First-principles data

Nb3V2CN4 (P3m1), neutral Nb vacancy (site 3 of 3), 40-atom cell
functional: optB88-vdW
density of states within about 0.4 eV of the Fermi energy: 0.360 states/eV per atom

RhPt5, (100) film, about 10 Å thick, with Ni for the outermost Pt
functional: HSE06
magnetization M: 0.8 μB/atom

TiCoNiZn (F-43m), Ir substituting for Co, 1 in 8
functional: r²SCAN
remark: doubtful
cell spin magnetic moment: 8.196 μB
highest spin moment of any atom: 1.398 μB

CaPb4Te4Se (I4/m)
functional: r²SCAN
formation energy: -0.8 eV per atom

Y2Pt3AuAl4 (P-4m2), Pd substituting for Pt (4-fold site), 1 in 12
functional: r²SCAN
lattice parameter a: 4.230 Å
length of lattice vector c: 10.40 Å
mean dopant–neighbour distance over the 4 closest atoms: 2.546 Å
ΔV/V (per-atom volumes): 0.050 %

LaPd7 (Fm-3m)
functional: r²SCAN
density of states within about 0.4 eV of the Fermi energy: 1.014 states/eV per atom

In1 Ni1 O3(100) surface (Pnma), t_film = 10.6 Å
functional: r2SCAN+rVV10
calculated energy band gap: 0.0 eV

Ag2 Mg3 Rh1 (P-3m1)
functional: r²SCAN
lattice parameter a: 4.547 Å
length of lattice vector c: 11.21 Å
density: 6.480 g/cm³
nearest-neighbor distance averaged over all atoms: 2.741 Å
separation of the closest pair of atoms: 2.707 Å

Nb1 Se5 Te3 W3 (P3m1), P incorporated on the Se sublattice (site 3 of 5), 1 of 15 replaced
functional: r2SCAN+rVV10
lattice parameter a: 3.398 Å
length of lattice vector c: 27.08 Å
mean dopant–neighbour distance over the 3 closest atoms: 2.420 Å
ΔV/V (per-atom volumes): -0.813 %

Ba2 Ca1 Mo1 O6 (C2/m), F incorporated on the O sublattice (4-fold site), 1 of 18 replaced
functional: PBEsol
substitution energy E_sub: -0.8 eV

Cd5 Te6 Zn1 (Pm)
functional: HSE06
calculated largest energy gap near the Fermi level: 1.567 eV
calculated HOMO-LUMO energy gap ΔEHL: 1.567 eV

Ba2 Mn1 O4(100) surface (I4/mmm), t_film = 9.8 Å
functional: vdW-DF-cx
remark: not the ground state
work function Φ: 3.0 eV